Relaxed structures from a DFT study of SiHCl3 adsorbed on Ni/Si-terminated NiSi(111) precovered with 1.3 iPr-amd per nm²

They can include metastable forms and reference structures, such as a clean host or a free molecule. Learned potentials proposed many of the starting structures, and made any amorphous part.

A slab (C16Cl3H35N4Ni56Si65), relaxed in rev-vdW-DF2 with the first 68 atoms held:
179
Lattice="12.7812 0 0 -2.3901 12.0786 0 0 0 27.5" pbc="T T F"
Si 12.391 1.375 6
Si 5.402 4.395 6
Si 11.195 7.415 6
Si 4.207 10.434 6
Ni 7.761 0.351 6.214
Ni 0.773 3.371 6.214
Ni 6.566 6.391 6.214
Ni -0.422 9.41 6.214
Si 2.795 2.331 6.349
Si 8.588 5.351 6.349
Si 1.6 8.37 6.349
Si 7.393 11.39 6.349
Si 8.068 2.721 6.425
Si 1.08 5.741 6.425
Si 6.873 8.76 6.425
Si -0.115 11.78 6.425
Ni 10.09 1.681 6.56
Ni 3.102 4.701 6.56
Ni 8.895 7.721 6.56
Ni 1.907 10.74 6.56
Si 5.46 0.657 6.774
Si 11.253 3.677 6.774
Si 4.265 6.697 6.774
Si 10.058 9.716 6.774
Ni 4.741 2.824 7.511
Ni 10.534 5.844 7.511
Ni 3.546 8.863 7.511
Ni 9.339 11.883 7.511
Ni 1.213 1.257 7.78
Ni 7.007 4.277 7.78
Ni 0.018 7.296 7.78
Ni 5.811 10.316 7.78
Si 7.483 0.404 8.517
Si 0.494 3.424 8.517
Si 6.288 6.443 8.517
Si -0.701 9.463 8.517
Ni 8.646 2.4 8.731
Ni 1.658 5.42 8.731
Ni 7.451 8.439 8.731
Ni 0.463 11.459 8.731
Si 10.668 1.36 8.866
Si 3.16 1.75 8.942
Si 3.68 4.379 8.866
Si 8.953 4.77 8.942
Si 9.473 7.399 8.866
Si 1.965 7.789 8.942
Si 2.485 10.419 8.866
Si 7.758 10.809 8.942
Ni 5.182 0.71 9.077
Ni 10.975 3.73 9.077
Ni 3.987 6.749 9.077
Ni 9.78 9.769 9.077
Si 6.345 2.706 9.291
Si -0.643 5.725 9.291
Si 5.15 8.745 9.291
Si -1.838 11.765 9.291
Ni -0.167 1.853 10.028
Ni 5.627 4.873 10.028
Ni -1.362 7.892 10.028
Ni 4.432 10.912 10.028
Ni 9.087 0.286 10.296
Ni 2.099 3.305 10.296
Ni 7.892 6.325 10.296
Ni 0.903 9.345 10.296
Si 8.368 2.453 11.033
Si 1.38 5.472 11.033
Si 7.173 8.492 11.033
Si 0.185 11.512 11.033
Ni 3.716 1.427 11.238
Ni 9.537 4.465 11.248
Ni 8.322 10.482 11.236
Ni 2.524 7.495 11.29
Si 5.73 0.369 11.402
Si 11.546 3.386 11.416
Si 4.518 6.405 11.415
Si 10.351 9.43 11.424
Si 2.842 9.862 11.424
Si 11.019 0.773 11.474
Si 4.016 3.804 11.493
Si 9.834 6.83 11.475
Ni 4.847 8.774 11.529
Ni 6.054 2.73 11.596
Ni -0.94 5.764 11.586
Ni -2.129 11.799 11.573
Si 7.261 4.71 11.706
Si 1.424 1.735 11.794
Si 0.234 7.76 11.788
Si 6.028 10.789 11.793
Ni 7.669 0.888 12.52
Ni 0.695 3.925 12.556
Ni 6.43 6.912 12.608
Ni -0.481 9.952 12.628
Ni 9.952 2.334 12.842
Ni 1.753 11.379 12.827
Ni 8.695 8.336 12.855
Ni 3.011 5.36 12.953
Si 3.365 1.319 13.629
Ni 3.352 9.411 13.601
Si 7.956 10.412 13.616
Ni 11.488 0.443 13.7
Ni 4.482 3.407 13.717
Si 9.235 4.357 13.671
Ni 10.227 6.469 13.734
Si 2.151 7.383 13.67
Ni 6.888 4.326 13.828
Si 5.448 8.579 13.787
Si 6.252 2.086 13.937
Si 10.653 8.846 13.931
Si -1.74 11.424 13.913
Ni 1.03 1.613 13.99
Si 11.887 2.85 14.021
Si -0.564 5.4 13.958
Ni -0.157 7.674 13.986
Ni 5.584 10.787 13.986
Si 5.06 5.676 14.079
Si 9.281 0.542 14.192
Si 7.939 6.437 14.212
Si 2.272 3.515 14.256
Si 1.194 9.674 14.3
Si 3.461 11.658 14.323
H 3.179 5.74 15.751
N 5.172 6.154 15.902
H 9.422 7.344 15.939
H -0.844 9.649 15.857
N 7.47 6.748 15.97
H 7.175 0.594 16.135
N 1.094 10.257 16.066
N 3.062 11.572 16.156
H 8.129 9.356 16.353
H 11.679 0.55 16.495
H 3.348 8.067 16.476
C 3.855 5.958 16.596
C 6.287 6.484 16.577
C 8.65 7.282 16.731
C -0.202 9.887 16.724
C 2.026 10.965 16.748
C 6.554 0.149 16.935
H 0.133 7.75 16.851
H 5.436 10.477 16.877
H -0.726 11.996 16.929
H 4.204 3.853 16.954
C 3.285 7.243 17.206
C 8.45 8.725 17.197
H 5.342 1.918 17.277
Cl 9.751 2.564 17.307
H 9.162 5.287 17.43
H 2.224 7.07 17.431
H -2.011 10.851 17.35
C -0.929 11.037 17.43
C 3.769 4.714 17.483
C -0.16 8.579 17.515
H 9.409 9.117 17.568
C 5.101 11.225 17.615
Si 11.406 1.403 17.669
H 2.706 4.488 17.661
C 6.124 1.342 17.795
C 9.258 6.329 17.767
H 10.335 6.539 17.85
H 6.992 2.004 17.93
H -1.171 8.363 17.89
H 7.716 8.845 18.008
H 5.988 11.76 17.983
Cl 0.214 2.62 18.111
C 6.268 6.457 18.083
H 3.772 7.569 18.137
C 1.882 11.088 18.245
H 6.664 5.483 18.415
H 0.519 8.592 18.38
H 4.26 4.813 18.461
H 5.267 6.566 18.49
H 6.896 7.236 18.516
H 4.657 10.695 18.47
H -0.695 11.131 18.499
H 1.398 12.04 18.506
H 1.285 10.277 18.66
H 2.858 11.069 18.731
H 5.76 1.069 18.794
H 8.823 6.418 18.771
Cl 11.019 0.228 19.324

A slab (C16Cl3H35N4Ni56Si65), relaxed in rev-vdW-DF2 with the first 68 atoms held:
179
Lattice="12.7812 0 0 -2.3901 12.0786 0 0 0 27.5" pbc="T T F"
Si 12.391 1.375 6
Si 5.402 4.395 6
Si 11.195 7.415 6
Si 4.207 10.434 6
Ni 7.761 0.351 6.214
Ni 0.773 3.371 6.214
Ni 6.566 6.391 6.214
Ni -0.422 9.41 6.214
Si 2.795 2.331 6.349
Si 8.588 5.351 6.349
Si 1.6 8.37 6.349
Si 7.393 11.39 6.349
Si 8.068 2.721 6.425
Si 1.08 5.741 6.425
Si 6.873 8.76 6.425
Si -0.115 11.78 6.425
Ni 10.09 1.681 6.56
Ni 3.102 4.701 6.56
Ni 8.895 7.721 6.56
Ni 1.907 10.74 6.56
Si 5.46 0.657 6.774
Si 11.253 3.677 6.774
Si 4.265 6.697 6.774
Si 10.058 9.716 6.774
Ni 4.741 2.824 7.511
Ni 10.534 5.844 7.511
Ni 3.546 8.863 7.511
Ni 9.339 11.883 7.511
Ni 1.213 1.257 7.78
Ni 7.007 4.277 7.78
Ni 0.018 7.296 7.78
Ni 5.811 10.316 7.78
Si 7.483 0.404 8.517
Si 0.494 3.424 8.517
Si 6.288 6.443 8.517
Si -0.701 9.463 8.517
Ni 8.646 2.4 8.731
Ni 1.658 5.42 8.731
Ni 7.451 8.439 8.731
Ni 0.463 11.459 8.731
Si 10.668 1.36 8.866
Si 3.16 1.75 8.942
Si 3.68 4.379 8.866
Si 8.953 4.77 8.942
Si 9.473 7.399 8.866
Si 1.965 7.789 8.942
Si 2.485 10.419 8.866
Si 7.758 10.809 8.942
Ni 5.182 0.71 9.077
Ni 10.975 3.73 9.077
Ni 3.987 6.749 9.077
Ni 9.78 9.769 9.077
Si 6.345 2.706 9.291
Si -0.643 5.725 9.291
Si 5.15 8.745 9.291
Si -1.838 11.765 9.291
Ni -0.167 1.853 10.028
Ni 5.627 4.873 10.028
Ni -1.362 7.892 10.028
Ni 4.432 10.912 10.028
Ni 9.087 0.286 10.296
Ni 2.099 3.305 10.296
Ni 7.892 6.325 10.296
Ni 0.903 9.345 10.296
Si 8.368 2.453 11.033
Si 1.38 5.472 11.033
Si 7.173 8.492 11.033
Si 0.185 11.512 11.033
Ni 3.725 1.421 11.219
Ni 2.526 7.477 11.239
Ni 8.335 10.478 11.211
Ni 9.494 4.464 11.269
Si 5.753 0.369 11.403
Si 11.515 3.374 11.415
Si 4.559 6.42 11.405
Si 9.821 6.84 11.439
Si 10.375 9.449 11.4
Si 11.008 0.774 11.502
Ni 6.028 2.732 11.533
Si 4.018 3.805 11.469
Ni -0.965 5.744 11.529
Si 2.841 9.846 11.463
Ni 4.864 8.786 11.588
Ni -2.128 11.81 11.579
Si 1.439 1.727 11.797
Si 6.043 10.79 11.793
Si 7.2 4.742 11.879
Si 0.224 7.753 11.858
Ni 7.704 0.902 12.529
Ni 0.7 3.902 12.516
Ni 6.489 6.955 12.616
Ni -0.478 9.974 12.608
Ni 2.928 5.361 12.848
Ni 8.761 8.405 12.829
Ni 1.767 11.43 12.838
Ni 9.926 2.355 12.874
Si 3.409 1.405 13.604
Si 2.289 7.477 13.603
Si 8.023 10.479 13.578
Ni 11.504 0.489 13.727
Ni 4.514 3.498 13.682
Si 9.223 4.439 13.661
Ni 10.321 6.521 13.661
Ni 3.343 9.568 13.694
Si 6.492 2.414 13.837
Si -0.546 5.379 13.818
Si 10.723 8.878 13.946
Ni 1.054 1.645 13.996
Si 11.894 2.863 14.018
Si 4.866 5.885 13.958
Si 5.262 8.438 13.968
Ni 5.67 10.71 13.99
Si -1.731 11.447 13.951
Si 3.737 11.939 13.98
Ni -0.035 7.732 14.149
Ni 6.9 4.759 14.18
Si 9.282 0.552 14.295
Si 2.286 3.562 14.281
Si 8.128 6.713 14.282
Si 1.139 9.72 14.263
H 8.164 9.001 15.643
H 1.684 11.804 15.749
H 0.348 5.688 15.926
N 7.868 7.029 16.05
H 5.438 3.461 16.067
N 0.31 7.718 16.134
N 0.945 9.936 16.057
N 6.767 4.999 16.173
C 8.104 8.409 16.573
C 1.419 11.218 16.646
H 1.827 0.017 16.687
H 12.294 0.599 16.732
H 7.528 2.4 16.677
H 10.276 8.245 16.67
C 7.294 6.033 16.793
C 0.33 6.385 16.788
C 0.668 8.81 16.779
C 6.007 3.938 16.885
H 10.965 6.072 16.865
H 5.963 8.677 16.925
H 2.489 6.464 16.998
H 3.403 10.384 17.003
C 9.444 8.626 17.279
H 6.963 10.098 17.273
C 0.325 12.035 17.333
Cl 10.343 2.66 17.361
C 6.924 9.001 17.355
H 9.595 9.709 17.419
H 5.607 0.006 17.46
H 3.079 0.986 17.485
C 6.899 2.844 17.464
H 4.45 5.344 17.475
C -0.95 6.033 17.544
C 1.622 6.055 17.543
C 2.712 11.107 17.463
H 1.736 4.961 17.576
Si 11.802 1.339 17.91
H 6.268 2.045 17.885
H 4.15 3.656 17.93
C 4.929 4.431 17.858
H -0.867 5.007 17.93
H 7.56 3.202 18.266
C 7.343 6.139 18.298
H 9.497 8.156 18.273
C 0.794 8.856 18.281
H 0.026 11.645 18.318
H -1.151 6.7 18.395
H 6.947 8.747 18.424
H 2.541 10.827 18.512
H 1.647 6.423 18.577
H 8.195 6.747 18.611
H 1.84 8.721 18.589
H 7.451 5.146 18.744
H 6.428 6.594 18.701
H 0.195 8.072 18.748
H 0.453 9.821 18.665
Cl 0.541 2.394 18.805
H 5.296 4.623 18.875
Cl 11.026 0.026 19.289

A slab (C16Cl3H35N4Ni56Si65), relaxed in rev-vdW-DF2 with the first 68 atoms held:
179
Lattice="12.7812 0 0 -2.3901 12.0786 0 0 0 27.5" pbc="T T F"
Si 12.391 1.375 6
Si 5.402 4.395 6
Si 11.195 7.415 6
Si 4.207 10.434 6
Ni 7.761 0.351 6.214
Ni 0.773 3.371 6.214
Ni 6.566 6.391 6.214
Ni -0.422 9.41 6.214
Si 2.795 2.331 6.349
Si 8.588 5.351 6.349
Si 1.6 8.37 6.349
Si 7.393 11.39 6.349
Si 8.068 2.721 6.425
Si 1.08 5.741 6.425
Si 6.873 8.76 6.425
Si -0.115 11.78 6.425
Ni 10.09 1.681 6.56
Ni 3.102 4.701 6.56
Ni 8.895 7.721 6.56
Ni 1.907 10.74 6.56
Si 5.46 0.657 6.774
Si 11.253 3.677 6.774
Si 4.265 6.697 6.774
Si 10.058 9.716 6.774
Ni 4.741 2.824 7.511
Ni 10.534 5.844 7.511
Ni 3.546 8.863 7.511
Ni 9.339 11.883 7.511
Ni 1.213 1.257 7.78
Ni 7.007 4.277 7.78
Ni 0.018 7.296 7.78
Ni 5.811 10.316 7.78
Si 7.483 0.404 8.517
Si 0.494 3.424 8.517
Si 6.288 6.443 8.517
Si -0.701 9.463 8.517
Ni 8.646 2.4 8.731
Ni 1.658 5.42 8.731
Ni 7.451 8.439 8.731
Ni 0.463 11.459 8.731
Si 10.668 1.36 8.866
Si 3.16 1.75 8.942
Si 3.68 4.379 8.866
Si 8.953 4.77 8.942
Si 9.473 7.399 8.866
Si 1.965 7.789 8.942
Si 2.485 10.419 8.866
Si 7.758 10.809 8.942
Ni 5.182 0.71 9.077
Ni 10.975 3.73 9.077
Ni 3.987 6.749 9.077
Ni 9.78 9.769 9.077
Si 6.345 2.706 9.291
Si -0.643 5.725 9.291
Si 5.15 8.745 9.291
Si -1.838 11.765 9.291
Ni -0.167 1.853 10.028
Ni 5.627 4.873 10.028
Ni -1.362 7.892 10.028
Ni 4.432 10.912 10.028
Ni 9.087 0.286 10.296
Ni 2.099 3.305 10.296
Ni 7.892 6.325 10.296
Ni 0.903 9.345 10.296
Si 8.368 2.453 11.033
Si 1.38 5.472 11.033
Si 7.173 8.492 11.033
Si 0.185 11.512 11.033
Ni 3.726 1.42 11.214
Ni 2.525 7.478 11.242
Ni 8.332 10.478 11.212
Ni 9.494 4.465 11.264
Si 5.754 0.369 11.402
Si 11.516 3.378 11.408
Si 4.56 6.421 11.407
Si 9.821 6.839 11.443
Si 10.373 9.449 11.401
Si 11.007 0.774 11.503
Ni 6.029 2.733 11.533
Si 4.018 3.805 11.47
Ni -0.963 5.746 11.533
Si 2.841 9.846 11.466
Ni 4.864 8.787 11.589
Ni -2.13 11.811 11.576
Si 1.439 1.727 11.793
Si 6.041 10.792 11.794
Si 7.2 4.743 11.88
Si 0.223 7.754 11.866
Ni 7.701 0.903 12.532
Ni 0.702 3.903 12.515
Ni 6.489 6.957 12.62
Ni -0.48 9.976 12.604
Ni 2.93 5.364 12.847
Ni 8.761 8.407 12.832
Ni 1.767 11.436 12.835
Ni 9.925 2.356 12.867
Si 3.414 1.416 13.59
Si 2.286 7.482 13.605
Si 8.019 10.484 13.58
Ni 11.5 0.495 13.732
Ni 4.516 3.505 13.685
Si 9.227 4.441 13.653
Ni 10.325 6.523 13.665
Ni 3.336 9.573 13.702
Si 6.491 2.415 13.837
Si -0.541 5.382 13.827
Si -1.741 11.449 13.941
Ni 1.057 1.647 13.99
Si 11.897 2.861 13.996
Si 4.869 5.886 13.964
Si 5.257 8.441 13.97
Si 10.727 8.878 13.953
Ni 5.664 10.715 13.991
Si 3.727 11.944 13.988
Ni 6.903 4.755 14.181
Ni -0.029 7.729 14.163
Si 9.275 0.561 14.306
Si 2.288 3.563 14.282
Si 8.131 6.709 14.283
Si 1.127 9.736 14.259
H 8.157 8.987 15.65
H 1.089 11.961 15.699
H 0.265 5.692 15.994
N 0.89 9.968 16.04
H 5.504 3.406 16.09
N 7.885 7.011 16.053
N 6.801 4.972 16.179
N 0.36 7.731 16.159
H 7.638 2.391 16.644
H 2.579 6.304 16.643
C 8.104 8.392 16.578
C 1.023 11.336 16.606
H 10.279 8.249 16.683
H 11.693 0.541 16.8
C 7.329 6.006 16.798
C 0.421 6.407 16.826
C 0.729 8.831 16.78
H -1.135 11.551 16.766
C 6.082 3.888 16.898
H 5.96 8.615 16.933
H 3.184 11.161 16.885
Cl 10.437 3.152 17.095
H 11.087 6.159 17.22
C 9.441 8.627 17.287
H 6.927 10.058 17.274
C -0.232 11.818 17.336
H 4.859 0.619 17.419
H 2.186 0.838 17.412
C 7.016 2.813 17.449
C 1.801 6.031 17.375
C 6.914 8.962 17.359
H 9.584 9.713 17.415
C 2.312 11.608 17.388
H 1.841 4.938 17.508
H 4.515 5.259 17.548
C -0.747 6.148 17.78
Si 11.16 1.407 17.873
H 6.424 1.993 17.881
C 5.018 4.348 17.904
H 4.253 3.559 17.981
H 7.689 3.187 18.233
H -0.632 5.153 18.233
C 1.06 8.89 18.25
C 7.397 6.104 18.303
H 2.049 6.494 18.34
H 9.496 8.167 18.285
H 6.944 8.712 18.429
H 2.152 8.936 18.376
H 2.276 11.251 18.427
H -0.33 11.42 18.358
H 8.24 6.73 18.608
H -0.829 6.885 18.591
H 7.535 5.112 18.742
H 6.479 6.536 18.722
H 0.636 9.789 18.707
H 0.685 8.024 18.793
Cl 9.651 0.451 18.886
H 5.406 4.528 18.915
Cl -0.138 1.881 19.22

A slab (C16Cl3H35N4Ni56Si65), relaxed in rev-vdW-DF2 with the first 68 atoms held:
179
Lattice="12.7812 0 0 -2.3901 12.0786 0 0 0 27.5" pbc="T T F"
Si 12.391 1.375 6
Si 5.402 4.395 6
Si 11.195 7.415 6
Si 4.207 10.434 6
Ni 7.761 0.351 6.214
Ni 0.773 3.371 6.214
Ni 6.566 6.391 6.214
Ni -0.422 9.41 6.214
Si 2.795 2.331 6.349
Si 8.588 5.351 6.349
Si 1.6 8.37 6.349
Si 7.393 11.39 6.349
Si 8.068 2.721 6.425
Si 1.08 5.741 6.425
Si 6.873 8.76 6.425
Si -0.115 11.78 6.425
Ni 10.09 1.681 6.56
Ni 3.102 4.701 6.56
Ni 8.895 7.721 6.56
Ni 1.907 10.74 6.56
Si 5.46 0.657 6.774
Si 11.253 3.677 6.774
Si 4.265 6.697 6.774
Si 10.058 9.716 6.774
Ni 4.741 2.824 7.511
Ni 10.534 5.844 7.511
Ni 3.546 8.863 7.511
Ni 9.339 11.883 7.511
Ni 1.213 1.257 7.78
Ni 7.007 4.277 7.78
Ni 0.018 7.296 7.78
Ni 5.811 10.316 7.78
Si 7.483 0.404 8.517
Si 0.494 3.424 8.517
Si 6.288 6.443 8.517
Si -0.701 9.463 8.517
Ni 8.646 2.4 8.731
Ni 1.658 5.42 8.731
Ni 7.451 8.439 8.731
Ni 0.463 11.459 8.731
Si 10.668 1.36 8.866
Si 3.16 1.75 8.942
Si 3.68 4.379 8.866
Si 8.953 4.77 8.942
Si 9.473 7.399 8.866
Si 1.965 7.789 8.942
Si 2.485 10.419 8.866
Si 7.758 10.809 8.942
Ni 5.182 0.71 9.077
Ni 10.975 3.73 9.077
Ni 3.987 6.749 9.077
Ni 9.78 9.769 9.077
Si 6.345 2.706 9.291
Si -0.643 5.725 9.291
Si 5.15 8.745 9.291
Si -1.838 11.765 9.291
Ni -0.167 1.853 10.028
Ni 5.627 4.873 10.028
Ni -1.362 7.892 10.028
Ni 4.432 10.912 10.028
Ni 9.087 0.286 10.296
Ni 2.099 3.305 10.296
Ni 7.892 6.325 10.296
Ni 0.903 9.345 10.296
Si 8.368 2.453 11.033
Si 1.38 5.472 11.033
Si 7.173 8.492 11.033
Si 0.185 11.512 11.033
Ni 3.727 1.42 11.21
Ni 8.335 10.477 11.211
Ni 9.495 4.465 11.264
Ni 2.518 7.481 11.25
Si 5.754 0.37 11.396
Si 11.518 3.38 11.408
Si 4.556 6.422 11.403
Si 9.824 6.838 11.446
Si 10.377 9.449 11.404
Si 11.008 0.774 11.504
Ni 6.03 2.733 11.532
Si 4.021 3.807 11.46
Ni -0.959 5.748 11.54
Si 2.842 9.845 11.461
Ni 4.864 8.785 11.587
Ni -2.128 11.812 11.582
Si 1.439 1.729 11.79
Si 6.045 10.788 11.791
Si 7.203 4.74 11.875
Si 0.218 7.759 11.89
Ni 7.705 0.897 12.521
Ni 0.698 3.913 12.528
Ni 6.488 6.952 12.612
Ni -0.479 9.979 12.615
Ni 2.934 5.363 12.835
Ni 8.759 8.406 12.829
Ni 1.77 11.432 12.829
Ni 9.92 2.356 12.867
Si 3.416 1.403 13.582
Si 2.276 7.477 13.616
Si 8.023 10.486 13.577
Ni 11.494 0.502 13.736
Ni 4.523 3.495 13.671
Si 9.237 4.446 13.656
Ni 10.324 6.53 13.673
Ni 3.341 9.565 13.693
Si 6.498 2.402 13.833
Si -0.517 5.417 13.845
Ni 1.049 1.644 13.984
Si 11.887 2.871 13.986
Si 4.87 5.878 13.958
Si 5.262 8.437 13.964
Si 10.721 8.883 13.957
Ni 5.668 10.711 13.988
Si -1.756 11.447 13.96
Si 3.734 11.938 13.972
Ni 6.904 4.744 14.172
Ni -0.029 7.747 14.214
Si 9.272 0.559 14.302
Si 2.306 3.542 14.251
Si 8.119 6.705 14.277
Si 1.14 9.75 14.27
H 8.158 8.983 15.628
H 0.948 12.024 15.681
H 1.92 5.721 16.017
N 7.814 7.022 16.036
N 0.941 10.025 16.044
H 5.605 3.302 16.076
N 6.788 4.956 16.169
N 0.258 7.831 16.245
H -0.522 5.946 16.337
C 8.076 8.394 16.558
C 1.036 11.404 16.59
H 10.219 8.056 16.694
H 0.297 2.141 16.805
H 7.759 2.453 16.758
C 7.265 6.017 16.785
C 0.727 8.918 16.818
H 3.217 11.249 16.774
C 6.104 3.853 16.892
H 5.943 8.708 16.914
H -1.106 11.539 16.947
C 1.489 5.811 17.026
C 0.147 6.544 16.98
H 4.937 0.789 17.055
H 6.966 10.115 17.229
C 2.378 11.794 17.231
Cl 10.54 3.482 17.252
H 4.383 5.106 17.345
C 9.422 8.554 17.265
C 6.911 9.021 17.334
H 9.672 9.625 17.331
H 1.356 4.796 17.435
C 7.081 2.861 17.525
C -0.162 11.781 17.461
H 2.249 0.789 17.64
H 2.222 6.333 17.662
Si 12.001 2.157 17.815
C 4.949 4.282 17.807
H 4.258 3.431 17.916
Cl 11.158 0.301 18.025
H 6.524 2.021 17.965
H 7.7 3.303 18.318
C 7.26 6.157 18.287
H 9.417 8.153 18.29
C 1.115 8.987 18.277
H 2.404 11.638 18.321
C -0.529 6.572 18.363
H -1.296 7.352 18.428
H 6.934 8.785 18.407
H -0.153 11.283 18.441
H -1.027 5.606 18.523
H 1.761 9.843 18.467
H 6.327 6.619 18.639
H 8.095 6.779 18.62
H 1.664 8.085 18.563
H 5.257 4.586 18.816
H 7.354 5.179 18.765
H 0.234 9.062 18.929
H 0.181 6.707 19.19
Cl -0.024 2.747 19.639
